Computed values

- Hf2ZrWO8 (P-4m2): LDA N(E) within ~0.4 eV of EF 0.316 states/eV per atom, ΔH_mix relative to Hf₃WO₈ (P4̄m2) and Zr₃WO₈ (P4̄m2) 1.712 meV atom⁻¹
- MgCaCl4 (P2/m): PBE+D3(BJ) length of lattice vector a 6.154 angstrom, b lattice parameter 3.840 angstrom, unit cell dimension c 6.713 angstrom, mass density 2.311 g/cc, avg. NN distance rNN 2.551 angstrom, β (conventional cell) 110.9 deg
- Hg₃Cd₂Se₂Te₃(0 1 0) surface (Cm, No. 8), 4.6 Å thick: MACE-MPA-0 (machine-learned potential) surface energy 0.10 J/m2
- Sn₅Na (P4̄2₁m, No. 113), Al_Sn (9-fold site), 1 of 20 replaced: MACE-MPA-0 (machine-learned potential) energy of substitution 0.55 eV